{"compound": "K2OsCl5Br", "space_group": "I4mm", "method": "SevenNet-l3i5 (machine-learned potential)", "remark": "without LO-TO splitting", "highest zone-center phonon frequency [cm⁻¹]": 315}
{"compound": "Si9Ge3N16", "space_group": "P1, no. 1", "method": "DFT (PBE)", "remark": "without LO-TO splitting", "highest zone-center phonon frequency [cm⁻¹]": 993}
{"compound": "Th2SbO2I", "space_group": "P4mm, no. 99", "method": "DFT (PBEsol)", "remark": "without LO-TO splitting", "highest zone-center phonon frequency [cm⁻¹]": 397}
{"compound": "fluorite-type nickel disilicide", "method": "DFT-LDA", "remark": "without LO-TO splitting", "highest zone-center phonon frequency [cm⁻¹]": 336}